DFT results

Compound; Space group; Theory; B0 [GPa]
Nb2SiC; P4/mmm; PET-OMAD-S (machine-learned potential); 207
Cd2Zn2S3Se; P3m1; PET-OMat-S (machine-learned potential); 55
NbRuB; P-62m; PET-OMat-S (machine-learned potential); 261
Mo3WS8; Imm2; PET-OMat-S+D3(BJ) (machine-learned potential); 60